First-principles data

At the r2SCAN on r2SCAN+rVV10 geometries level, reacted CO2 (split into O (on Al) and CO (on Al)) on bare Al(111) (coverage 0.91 per nm²) (remark: other products may be lower) shows a work function after adsorption of 4.14 eV.
At the LAK with a full core hole on r2SCAN geometries level, an O atom (of a hydroxyl; neighbours Zn at 1.97 Å (which has 4 O), In at 2.11 Å (5 O); H at 0.967 Å; 0.97 Å from the defect) at interstitial H (charge +1; as a hydroxyl; nearest metals Zn at 2.5 Å, In at 2.6 Å, Ga at 2.6 Å, In at 3.3 Å and Ga at 3.4 Å) in amorphous oxide with a metal composition of In:Ga:Zn = 4:2:3 (smeared by 1 eV, energy axis anchored to the peak position measured for ZnO) (remark: not checked against measurements; a learned potential made the glass; includes a lasting rearrangement of the glass) shows an O K-edge absorption cross section at the 1st of 2 peaks of 1.25 Mb and an O K-edge XANES peak height (absolute cross section, 2nd of 2 peaks) of 0.55 Mb.